First-principles data

MACE-MPA-0+D3(BJ) (machine-learned potential) gives LuYO3 (space group P3m1, no. 156) a shear modulus (Hill average) of 56.78 GPa, a Young's modulus (Hill average) of 152.6 GPa, an elastic constant C11 of 276.4 GPa, an elastic constant C12 of 154.0 GPa, an elastic constant C13 of 110.7 GPa and an elastic constant C33 of 196.9 GPa.
GW (G0W0 from PBE) gives barium metatitanate (BaTiO3) (space group Pm-3m, no. 221) (with the lattice vectors of PbTiO3) a calculated smallest direct gap of 3.279 eV. When unstrained BaTiO3 (Pm-3m) is measured, the band gap is 3.41 eV (thermal gap from high-temperature equilibrium conductivity (above 600 C), conductivity minimum vs PO2).
PET-OMat-S (machine-learned potential) predicts that Ga2NP (space group P-6m2) (remark: doubtful: it includes the strain energy of another functional's geometry) has a formation energy of 0.41 eV per atom.
rigid-ion Morse (force field) gives Mg3ZnSn2O8 (space group R-3m) a volume of 11.5 Å³ per atom.